Calculated properties

MgZnO₂ in Cmmm, orthorhombic was studied in r²SCAN, where its volume equals 12 Å³/atom.

Ca₉Hg₁₁O₂₀ in P1̄, triclinic was studied in r²SCAN0, where its volume equals 22 Å³/atom.

Sc₂SnS₅ in C2/m, monoclinic was studied in r²SCAN, where its volume equals 23 Å³/atom.

The (010) face of Ge₅Te₆ in Cc, monoclinic was studied in r²SCAN, where its surface energy equals 0.2 J/m2.

Within r²SCAN+rVV10, Mo2SiSe2S4 in P21/c is found to have a computed band gap of 1.3 eV.

Within HSE06, PbZnO2 in Ima2 is found to have a volume of 16 Å³/atom.

K₂TlW₂Mo₂O₁₂ in P4̄m2, tetragonal was studied in r²SCAN, where its shear modulus equals 123 GPa and its Young's modulus equals 308 GPa.

Within TASK, HfOS (hafnium oxysulfide) in I4/m, tetragonal is found to have a computed excess of the least direct gap over the band gap in TASK of 0.39 eV.